Crystal; System; Functional; Remark; Static sublimation energy (no vibrations) [kJ/mol]; Sublimation enthalpy at 298 K (estimated as the static energy minus 2RT) [kJ/mol]
solid Ru(cod)(C6H4F2) (C6H4F2 has SMILES Fc1ccc(F)cc1); molecular crystal, space group P212121, 4 formula units per primitive cell; r2SCAN+rVV10//rev-vdW-DF2; the same calculation in rev-vdW-DF2 missed its lab check on differences between like compounds; 113.9; 109.0